First-principles data

optB88-vdW//rev-vdW-DF2 run on reaction Ru(dmpd)2* → Ru(dmpd)* + dmpd* on Ru(10-15) precovered with 5.9 NH per nm², 1.69 nm² cell, dmpd: 2,4-dimethylpentadienyl (remark: the same calculation in rev-vdW-DF2 missed its lab check on clean surfaces' barriers; the layer rearranges into a higher form than its reference, and a lower one may exist; the search may have missed a lower arrangement of the layer; DFT didn't follow the whole path) finished: ETS − EIS, with the adsorbed reactant as initial state = 0.11 eV, ETS relative to the gas-phase reactant = -1.62 eV